Calculated properties

rev-vdW-DF2//r2SCAN+rVV10 predicts that Si2Cl6 adsorbed on Si(100)-(2×1), with one NH2 and one H on each dimer, and every NH2 on the same side of the row (coverage 0.85 per nm², intact) (remark: not checked against measurements) has a binding energy to the surface (negative if bound) of -0.59 eV.
rev-vdW-DF2//r2SCAN+rVV10 predicts that AlMe3 adsorbed on amorphous SiO2 with 4.1 F per nm² (adsorbed without dissociation, 0.69/nm²) (remark: not checked against measurements; one small patch, and a learned potential made the glass; counts from the monomer, though the vapour can be largely dimers; the surface is metastable, as it has a lower form; at best metastable, as a reacted form is lower in r2SCAN+rVV10) has a binding energy to the surface (negative if bound) of -0.47 eV.
r2SCAN+rVV10 gives WF₆ on an a-Al₂O₃ slab with a surface density of 7.2 F per nm² (adsorbed without dissociation, 0.90/nm²) (remark: not checked against measurements; one small patch, and a learned potential made the glass; the surface is metastable, as it has a lower form; a bond of the surface opens) a binding energy to the surface (negative if bound) of -2.03 eV.
RPBE-D3//r2SCAN+rVV10 gives CF₄ adsorbed on the hydroxylated monoclinic HfO₂ (-111) surface (2.3 terminal OH/nm² and 2.3 bridging OH/nm²) (adsorbed without dissociation, 0.76/nm²) (remark: not checked against measurements) a binding energy to the surface (negative if bound) of -0.12 eV.